DFT results

Sr2TiSnO6 (P4/mcc)
functional: revPBE
remark: doubtful: it includes the strain energy of another functional's geometry
energy relative to the I4/m ordering: 7.423 meV atom⁻¹

K5PS4Cl2 (Amm2)
functional: DFT-PBEsol
remark: without LO-TO splitting
maximum zone-center phonon frequency (no LO-TO splitting): 535 cm-1

Ru-Pt compound RuPt (R-3m), +0.5% biaxial strain parallel to (0001)
functional: DFT-r2SCAN
lowest Γ-point phonon frequency excluding acoustic modes (imaginary reported as negative): 117.5 cm-1

SnSi7C8 (P3m1), +3% uniaxial strain along [11-20]
functional: GFN1-xTB (tight binding)
calculated E_gap: 1.71 eV